DFT-PBEsol predicts that Co2Ta (Fd-3m) ((111)-plane biaxial strain: +0.5%) (remark: doubtful) has a perpendicular strain ε_⊥ along the (111) normal of -0.325 %.

DFT-PBE predicts that CuMn3Zn4 (Im-3m) ((111)-plane biaxial strain: -2%) (remark: doubtful) has a perpendicular strain ε_⊥ along the (111) normal of 0.591 %.